Simulation summary

Task: estimate the r2SCAN+rVV10 result for W replacing Y (W_Y) in YB6 (Pm-3m) (1-in-4 replacement).
Answer: electronic density of states near the Fermi level (within about 0.4 eV) 0.173 states/eV per atom

Task: estimate the r2SCAN result for the (010) facet of HgZnSSe (Pm) (14.1 Å thick).
Answer: electron affinity (EA) 4.49 eV